{"formula": "CsRbGeBr2Cl2", "sg": "I4mm", "xc": "DFT-PBEsol", "remark": "doubtful: the cell and its end members may not have kept one structure", "CsRbGeBr4–CsRbGeCl4 mixing energy (I4mm endmembers as reference) [meV per atom]": 17.67}
{"formula": "CsRbGeBr3Cl", "sg": "I4mm", "xc": "DFT-HSE06", "remark": "doubtful: the cell and its end members may not have kept one structure", "CsRbGeBr4–CsRbGeCl4 mixing energy (I4mm endmembers as reference) [meV per atom]": 12.53}
{"formula": "CsRbGeBrCl3", "sg": "Imm2", "xc": "PET-MAD-S 1.6 (machine-learned potential)", "remark": "doubtful: the cell and its end members may not have kept one structure", "CsRbGeBr4–CsRbGeCl4 mixing energy (I4mm endmembers as reference) [meV per atom]": 14.24}